First-principles data

r²SCAN gives AuAlS₂ (gold aluminum sulfide) [R-3m] an average frequency weighted by the Au partial VDOS of 74 cm^-1, an average frequency weighted by the Al partial VDOS of 292 cm^-1 and an average frequency weighted by the S partial VDOS of 301 cm^-1.
r2SCAN+rVV10 gives Hg₃ZnS₄ (mercury zinc sulfide) [P-43m] an average frequency weighted by the Hg partial VDOS of 56 cm^-1, an average frequency weighted by the Zn partial VDOS of 143 cm^-1 and an average frequency weighted by the S partial VDOS of 250 cm^-1.
r²SCAN gives Ag₂ScInS₄ (silver scandium indium sulfide) [I-4] an average frequency weighted by the Ag partial VDOS of 64 cm^-1, an average frequency weighted by the Sc partial VDOS of 226 cm^-1, an average frequency weighted by the In partial VDOS of 121 cm^-1 and an average frequency weighted by the S partial VDOS of 239 cm^-1.
r2SCAN+U gives CsVF₄ (cesium vanadium fluoride) [P2/c] an average frequency weighted by the Cs partial VDOS of 64 cm^-1, an average frequency weighted by the V partial VDOS of 322 cm^-1 and an average frequency weighted by the F partial VDOS of 278 cm^-1.